tetragonal Ba₂Cu₄GeSb₃ [P4̄m2, #115] was studied in r²SCAN, where its G equals 31.4 GPa, its modulus of elasticity equals 81.0 GPa, its lateral contraction ratio ν equals 0.29, its D_calc equals 7.08 g/cm^3, its bulk modulus B equals 64.5 GPa and its universal anisotropy equals 0.13.
tetragonal NbMnNi₆ [P4/mmm, #123] was studied in r²SCAN, where its G equals 98.8 GPa, its modulus of elasticity equals 255 GPa, its lateral contraction ratio ν equals 0.29, its D_calc equals 8.92 g/cm^3, its bulk modulus B equals 204 GPa and its universal anisotropy equals 0.62.
LaSc3S6 [P21/m] was studied in r²SCAN, where its G equals 40.9 GPa, its modulus of elasticity equals 105 GPa, its lateral contraction ratio ν equals 0.29, its D_calc equals 3.65 g/cm^3, its bulk modulus B equals 81.6 GPa and its universal anisotropy equals 0.23.
Within r²SCAN, tetragonal Cr₂MnGeN [I4/mcm, #140] is found to have a G of 69.3 GPa, a modulus of elasticity of 174 GPa, a lateral contraction ratio ν of 0.26, a D_calc of 6.81 g/cm^3, a bulk modulus B of 119 GPa and a universal anisotropy of 0.94.